DFT (PBEsol) run on TaNb5Co2 (space group I4/mmm, #139) (remark: without LO-TO splitting) finished: ω_max(Γ) = 234 cm-1
DFT (PBEsol) run on HfTaNb2Ge2 (space group I4mm, #107) finished: formation energy per atom = -0.51 eV per atom
MACE-MPA-0 (machine-learned potential) run on NaZn2AlSe3S (space group Cm, #8) finished: compression modulus = 46 GPa
DFT (r2SCAN) run on chalcopyrite CuGaS2, ε = -3% along [110], all other strain components zero finished: strain-induced change in total energy = 8.046 meV atom⁻¹, σ_uniaxial (tensile > 0) = -4.707 GPa
DFT-LDA run on WTiGe2 (space group P-6m2, #187) finished: computed band-gap energy = 0.00 eV
MS1 run on MgHg4Te5 (space group R3m, #160) finished: formation energy per atom = -0.38 eV per atom
GW (G0W0 from r2SCAN) run on stibnite-type Bi2S3, +1.5% biaxial strain parallel to (100), zero out-of-plane strain finished: computed band-gap energy = 1.92 eV; vs observed: unstrained Bi2S3 (Pnma): band gap 1.3 eV (298 K)
hybrid DFT (HSE06) run on SrRhGe3 (space group I4mm, #107), under 7.5 GPa pressure finished: volume per atom = 18.6 Å3/atom